Calculated properties

We ran PBEsol on CaMgBi (space group I4/mmm) and found that its lowest zone-centre optic mode frequency (negative when imaginary) is 52.50 cm-1. When Ta6As5P (space group #189) is calculated with r²SCAN, the density is 12.07 g/cm^3, the average nearest-neighbor distance is 2.582 Å, the a-axis lattice constant is 5.881 Å, the c lattice constant is 6.849 Å and the average distance from the Ta site to its 6 nearest neighbors is 2.603 Å. We ran MACE-MPA-0 (machine-learned potential) on GaRhCa (space group #129) and found that its volume is 21.3 Å3/atom. When ordered Ga0.2Al0.8Sb (space group #82) is calculated with PBEsol, the compression modulus is 53 GPa. When Al2GeTe (space group #122) is calculated with optPBE-vdW (remark: without LO-TO splitting), the highest optical phonon frequency at Γ is 370 cm-1. We ran HSE06 on Ta2MgS6 (space group #44) and found that its calculated minimum direct band gap is 0.826 eV and its direction-averaged hole mass m_h (harmonic mean) is 0.464 m_e. We ran r²SCAN-L on MnP-type PdSi (space group #62) ((100) in-plane biaxial strain of -2.4%) and found that its average DOS within approximately ±0.2 eV of the Fermi level is 0.281 states/eV per atom and its mean in-plane stress σ_∥ (positive = tensile) is -5.115 GPa. We ran MACE-MPA-0 (machine-learned potential) on ordered Zn0.75Cd0.25 (space group #221) and found that its volume is 17.0 Å3/atom. When TiSi5C6 (space group R3) is calculated with PBEsol, the elastic stiffness c13 is 105.2 GPa, the elastic stiffness c33 is 358.7 GPa, the elastic stiffness c44 is 122.2 GPa, the Poisson's ratio from the Hill-averaged bulk and shear moduli is 0.243, the longitudinal wave velocity of the polycrystalline aggregate is 10.63 km s⁻¹ and the isotropic aggregate V_S is 6.191 km s⁻¹. When Cu2Pt3La (space group #191) is calculated with MACE-MPA-0 (machine-learned potential), the elastic stiffness c44 is 50.80 GPa, the Poisson's ratio from the Hill-averaged bulk and shear moduli is 0.318, the longitudinal wave velocity of the polycrystalline aggregate is 4.165 km s⁻¹, the isotropic aggregate V_S is 2.150 km s⁻¹ and the θ_D from elastic constants is 275.1 K. We ran PBEsol on RhCa2N2 (space group #139) and found that its lowest zone-centre optic mode frequency (negative when imaginary) is 173.7 cm-1, its phonon-limited basal-plane resistivity at 300 K is 47.57 μΩ·cm, its c-axis electron-phonon resistivity at 300 K is 26.64 μΩ·cm, its total EPC strength λ is 0.393 and its electronic mean free path ℓ at 300 K is 5.471 nm. When Co4FeGe3 (space group #123) is calculated with HSE06, the volume is 12.1 Å3/atom. When CsK2AsO4 (space group I-42m) (at 5 GPa) is calculated with TASK, the calculated minimum direct band gap is 6.610 eV. When MgGaScSe2Te2 (space group C2) is calculated with r²SCAN, the lowest zone-centre optic mode frequency (negative when imaginary) is 52.13 cm-1, the average electronic part of the relative permittivity is 6.322 and the polarization-averaged long-wavelength refractive index is 2.514. When wurtzite BeO (space group #186) (-1% uniaxial deformation along [1-100]) is calculated with SG4, the lowest zone-centre optic mode frequency (negative when imaginary) is 320.0 cm-1, the average electronic part of the relative permittivity is 3.139 and the polarization-averaged long-wavelength refractive index is 1.772. In the lab, unstrained BeO (P63mc) shows an electronic permittivity of 2.9 (square of refractive index). In the lab, unstrained BeO (hexagonal, P63mc) shows a refractive index of 1.72 (at 589 nm). We ran PBEsol on BiVBaO6 (space group #149) (remark: without LO-TO splitting) and found that its highest optical phonon frequency at Γ is 655 cm-1. We ran r²SCAN on Sc2S (space group #186) and found that its a-axis lattice constant is 3.542 Å, its c lattice constant is 11.43 Å, its density is 3.261 g/cm^3 and its average nearest-neighbor distance is 2.551 Å. When InHf2N2 (space group #10) is calculated with optB86b-vdW, the calculated E_g is 0.00 eV. When Hf3Se2 (space group I4/mmm) is calculated with rVV10, the elastic stiffness c33 is 55.13 GPa, the elastic stiffness c44 is 28.78 GPa and the Poisson's ratio from the Hill-averaged bulk and shear moduli is 0.217. When TlLiGeF6 (space group #149) is calculated with PET-OMat-S (machine-learned potential), the volume is 16.3 Å3/atom. We ran WC on Ga3AlAs2Bi2 (space group Cmm2) (on the lattice of Ga3AlAs2Sb2) and found that its calculated E_g is 0.00 eV. We ran LAK on L21 Co2FeGe (-1.2% uniaxial deformation along [110]) and found that its average DOS within approximately ±0.2 eV of the Fermi level is 0.145 states/eV per atom, its spin polarisation in the vicinity of the Fermi level is 99.61 % and its maximum site-projected spin moment is 3.128 μB. We ran r²SCAN+D3(BJ)-ATM on AlCd2LiO4 (space group #121) and found that its electron effective mass m* is 0.31 m_e. When SnLi2O3 (space group #65) (-1.2% uniaxial deformation along [100]) is calculated with LDA, the strain energy is 1.256 meV per atom and the uniaxial tensile stress (negative in compression) is -3.306 GPa. We ran SevenNet-l3i5 (machine-learned potential) on AuSr2 (space group #139) and found that its elastic stiffness c44 is 11.64 GPa, its Poisson's ratio from the Hill-averaged bulk and shear moduli is 0.278, its longitudinal wave velocity of the polycrystalline aggregate is 2.790 km s⁻¹, its isotropic aggregate V_S is 1.547 km s⁻¹ and its θ_D from elastic constants is 154.5 K. We ran PBEsol on RuSr2N2 (space group #139) and found that its elastic stiffness c44 is 30.83 GPa, its Poisson's ratio from the Hill-averaged bulk and shear moduli is 0.291, its longitudinal wave velocity of the polycrystalline aggregate is 4.714 km s⁻¹, its isotropic aggregate V_S is 2.557 km s⁻¹ and its θ_D from elastic constants is 320.6 K. We ran BEEF-vdW on ordered Mg0.5Zn0.5S (space group #141) (at the lattice parameters of MgCdS2) and found that its calculated E_g is 0.81 eV. When CuPtRhNb (space group #119) is calculated with SevenNet-0 (machine-learned potential), the volume is 14.9 Å3/atom. When TaNb4CN4 (space group #187) is calculated with r²SCAN-L, the ΔH_f is -1.11 eV atom⁻¹. When SrGeTa2O8 (space group #12) is calculated with r²SCAN, the average distance from the Ta site to its 4 nearest neighbors is 1.852 Å. We ran PBEsol on Cu4P (space group #87) (at the lattice parameters of Cu4As) and found that its lowest zone-centre optic mode frequency (negative when imaginary) is 54.11 cm-1. When GaO (space group Imm2) (+1% uniaxial strain along [010]) is calculated with PBEsol, the calculated minimum direct band gap is 1.442 eV.